| Formula | Symmetry | System | Method | Remark | Result |
|---|---|---|---|---|---|
| Zr₂Se₃ | R-3, no. 148 | - | SG4 | - | density of states within about 0.4 eV of the Fermi level 0.487 states/eV per atom |
| CaNiGe | P4/nmm, no. 129 | - | optB88-vdW | - | density of states within about 0.4 eV of the Fermi level 0.741 states/eV per atom |
| Ag₃Cu₇ | R-3m, no. 166 | Mn atom occupying a Cu lattice site (site 1 of 4), 4.76% Mn substitution | BEEF-vdW | - | density of states within about 0.4 eV of the Fermi level 0.311 states/eV per atom; spin polarisation near the Fermi level -6.92 %; net spin moment of the cell 3.964 μB; largest spin moment on one atom 3.719 μB |
| Ti6GaSi | P-6m2 | - | GAM | - | density of states within about 0.4 eV of the Fermi level 0.980 states/eV per atom |
| RhZn₁₅ | P312, no. 149 | neutral B interstitial defect, 48-atom supercell | HSEsol | - | density of states within about 0.4 eV of the Fermi level 0.179 states/eV per atom |
| MgHfAl₂ | P4/mmm, no. 123 | neutral antisite Mg on the Hf sublattice, 32-atom supercell | DFT-HSE06 | - | density of states within about 0.4 eV of the Fermi level 0.278 states/eV per atom |
| NbMo₅PtAg | Pmm2, no. 25 | neutral antisite Mo on the Nb sublattice, 32-atom supercell | SOGGA11 | - | density of states within about 0.4 eV of the Fermi level 0.995 states/eV per atom |
| Ti₂FeRh₅B₂ | P4/mbm, no. 127 | neutral Rh monovacancy (4-fold site), 40-atom supercell | DFT-HSE06 | - | density of states within about 0.4 eV of the Fermi level 0.290 states/eV per atom; largest spin moment on one atom 3.520 μB |
| Ir₂Rh₇ | P-31m, no. 162 | - | vdW-DF3-opt2 | - | density of states within about 0.4 eV of the Fermi level 1.275 states/eV per atom |
| La₂MnIr₃Si₄ | C222, no. 21 | Al atom occupying a Si lattice site (site 3 of 3), 1/12 substitution | DFT-PBEsol | - | density of states within about 0.4 eV of the Fermi level 0.689 states/eV per atom; spin polarisation near the Fermi level -13.27 %; net spin moment of the cell 6.892 μB; largest spin moment on one atom 2.406 μB |
| Ni₂AgCuIn₈ | P422, no. 89 | - | OFR2 | - | density of states within about 0.4 eV of the Fermi level 0.449 states/eV per atom |
| Sc₃SeS₂ | Immm, no. 71 | - | WC | - | density of states within about 0.4 eV of the Fermi level 0.570 states/eV per atom |
| Hf₅Ti₃C₈ | P1, no. 1 | neutral Ti monovacancy (site 1 of 3), 48-atom supercell | DFT-PBEsol | - | density of states within about 0.4 eV of the Fermi level 0.243 states/eV per atom |
| CrAg3S4 | Fmm2 | - | DFT-PBEsol | - | density of states within about 0.4 eV of the Fermi level 0.344 states/eV per atom; spin polarisation near the Fermi level 67.75 %; largest spin moment on one atom 1.155 μB |
| HfPd6Ag | P4/mmm | - | DFT-r2SCAN | - | density of states within about 0.4 eV of the Fermi level 0.736 states/eV per atom |
| Sc₃Cu₄Sn₂ | P31m, no. 157 | neutral Sc monovacancy, 27-atom supercell | HSEsol | - | density of states within about 0.4 eV of the Fermi level 0.450 states/eV per atom |
| PtSSe | Cm, no. 8 | I atom occupying a Se lattice site (site 3 of 4), 25% I substitution | rVV10 | - | density of states within about 0.4 eV of the Fermi level 0.355 states/eV per atom |
| Nb₅Si₂P | Fmmm, no. 69 | neutral antisite P on the Si sublattice, 32-atom supercell | AM05 | - | density of states within about 0.4 eV of the Fermi level 0.545 states/eV per atom |
| Mo₆SnSe₈ Chevrel phase | - | Sb atom occupying a Sn lattice site, 1/4 substitution | GFN1-xTB (tight binding) | - | density of states within about 0.4 eV of the Fermi level 0.771 states/eV per atom |
| Ti₂Al | P-62m, no. 189 | neutral Ti monovacancy (next to 6 Al and 6 Ti), 36-atom supercell | DFT-r2SCAN | - | density of states within about 0.4 eV of the Fermi level 0.847 states/eV per atom |
| CaIrSn | P31m | - | TM | - | density of states within about 0.4 eV of the Fermi level 0.496 states/eV per atom |
| LaCuAg₃Si₂ | Pm, no. 6 | - | DFT-PBEsol | - | density of states within about 0.4 eV of the Fermi level 0.335 states/eV per atom; energy of mixing from LaAg4Si2 and LaCu4Si2 in the Cmmm structure 28.66 meV/atom |
| PtPd₃In₄ | R-3m, no. 166 | - | HSEsol | - | density of states within about 0.4 eV of the Fermi level 0.293 states/eV per atom |
| AgCu5Zn4 | P4/mmm | Li substituting for Ag, 1 in 4 | DFT-HSE06 | doubtful: it relaxed to a cell whose proportions differ from the given one's by over 8% | density of states within about 0.4 eV of the Fermi level 0.201 states/eV per atom |
| cubic titanium trialuminide | - | Fe atom occupying a Ti lattice site, 1/8 substitution | r2SCAN+rVV10 | - | density of states within about 0.4 eV of the Fermi level 0.487 states/eV per atom; spin polarisation near the Fermi level -7.50 %; net spin moment of the cell 3.325 μB; largest spin moment on one atom 2.662 μB |
| ScZr₃Rh₁₂ | P4/mmm, no. 123 | - | DFT-r2SCAN | - | density of states within about 0.4 eV of the Fermi level 0.848 states/eV per atom |
| SrNiCu₂ | R3m, no. 160 | - | BEEF-vdW | - | density of states within about 0.4 eV of the Fermi level 0.508 states/eV per atom |
| tin ditelluride | P6₃mc, no. 186 | S atom occupying a Te lattice site (site 1 of 2), 1/16 substitution | optB88-vdW | doubtful: it relaxed to a cell whose proportions differ from the given one's by over 8% | density of states within about 0.4 eV of the Fermi level 0.643 states/eV per atom |
| Zn₃GaO₄ | I-42m, no. 121 | - | r2SCAN+D4 | - | density of states within about 0.4 eV of the Fermi level 0.099 states/eV per atom |
| TaSiTe | P4/nmm, no. 129 | neutral Si monovacancy, 24-atom supercell | DFT-HSE06 | - | density of states within about 0.4 eV of the Fermi level 0.411 states/eV per atom |
| Sr₃Mg₂In₉ | C2/m, no. 12 | - | DFT-PBEsol | - | density of states within about 0.4 eV of the Fermi level 0.395 states/eV per atom |
| W₄NiIr₅Co₆ | Pmm2, no. 25 | pair in the middle configuration | DFT-PBEsol | - | density of states within about 0.4 eV of the Fermi level 0.733 states/eV per atom; spin polarisation near the Fermi level -2.53 %; net spin moment of the cell 4.34 μB; largest spin moment on one atom 0.901 μB; interaction energy of the pair (negative for attraction) -0.083 eV |